| Compound | Space group | System | Method | Remark | Result |
|---|---|---|---|---|---|
| La4Ir9Si2 | P-3m1 | - | r²SCAN+rVV10 | - | magnetic moment per atom 0.00 μ_B/atom |
| LiO<sub>6</sub>SbTe | P-31c, trigonal | face: (0 0 1) | DFT (r2SCAN) | - | mean specific surface energy of the Wulff polyhedron 0.49 J m-2; fractional area of the dominant set of symmetry-equivalent faces on the Wulff polyhedron 64 %; ECS flatness 5.15; elongation of the Wulff shape 1; ECS sphericity 0.63; formation energy of a 5 nm nanoparticle -1.376 eV atom⁻¹ |
| Zr3N4 | R3m | (10-17) surface | DFT (PBEsol) | - | γ<sub>surf</sub> 1.41 J m-2 |
| Hf4TiTe4 | I4/m | - | DFT (r2SCAN) | - | ΔH<sub>f</sub> -0.72 eV atom⁻¹ |
| SrGa2Se4 | Cccm | - | r²SCAN+rVV10 | - | G-modulus 22 GPa; Young's modulus 56 GPa |
| BiO<sub>48</sub>Sn<sub>4</sub>V<sub>15</sub> | P1, triclinic | - | hybrid DFT (HSE06) | - | calculated band gap including spin-orbit coupling 3.12 eV |
| Ag<sub>2</sub>O<sub>4</sub>SiZn | Pc, monoclinic | - | r²SCAN+rVV10 | - | magnetic moment per atom 0.00 μ_B/atom |
| O<sub>8</sub>Pr<sub>7</sub>Te<sub>2</sub> | P-4m2, tetragonal | - | hybrid DFT (HSE06) | 4f levels left out | calculated E<sub>g</sub> 0.00 eV |